Calculated properties

* HgS3Se2Zn4 (space group Imm2), (100) surface, d_slab = 7.9 Å: r2SCAN surface energy 0.41 J/m2
* MgW2O6 (space group Pmn21), Sr substituting for Mg, 1 in 4: r2SCAN lattice constant a 7.651 Å, lattice constant b 5.312 Å, lattice constant c 5.302 Å, mean distance from the doped site to its 6 nearest neighbours 2.511 Å, change in volume per atom 4.259 %
* Cs2H6Si (space group P-3m1), (11-20) surface, d_slab = 11.5 Å: LDA electron affinity 2.25 eV
* Cd2STe (space group Pmn21): r2SCAN+D3(BJ) volume 29.4 Å³/atom
* triclinic cupric tungstate, Cr on the W site, sublattice concentration 1/4: r2SCAN (remark: not the ground state) net spin moment of the cell 4 μB, largest spin moment on one atom 0.709 μB
* BaCd (space group Pmma): r2SCAN calculated band gap 0.00 eV
* MnSnTe4Tl2 (space group I-42m), (100) surface, d_slab = 12.6 Å: PBEsol (remark: not the ground state) net magnetic moment 0.62 μB/atom
* SiBiTe3 (space group R-3), sheet, 2 layers: LDA ionization energy 5.12 eV
* rock-salt holmium monoantimonide, (110) surface, d_slab = 4.3 Å: PBEsol ionization energy 4.24 eV
* Sr2PtZn7 (space group C222), Au substituting for Zn (site 4 of 5), 1 in 21: r2SCAN+rVV10 density of states within about 0.4 eV of the Fermi level 0.437 states/eV per atom
* CuMoTi6 (space group I4/mmm), neutral Cu monovacancy, 32 atoms per supercell, pure elements as reference: r2SCAN formation energy 1.79 eV
* AsGa3InP3 (space group Amm2), B on the Ga site (next to 1 As and 3 P), sublattice concentration 1/12: PBEsol calculated widest gap near the Fermi level 0.805 eV, calculated gap between filled and empty levels 0.805 eV